DFT results

r²SCAN predicts that ZnRhSm (Pnma) has an average interband ε₂ between 800 and 2500 nm of 37.